clean (111) surface of aluminum, surface Al atom (bonded to 9 Al, and to In of the adsorbate; 0.1 Å above the adsorbate-free surface's top heavy atom; one of 2 alike) beside reacted InMe3 (split into C2H6In (on Al) and CH3 (on Al)), coverage 0.91 × 10¹⁴ cm⁻²; r2SCAN+rVV10 (remark: other products may be lower); minimum Al–Al bond length 2.79 angstrom; longest Al-Al bond distance 2.92 angstrom; Al(surface)-In(adsorbate) bond distance 2.87 angstrom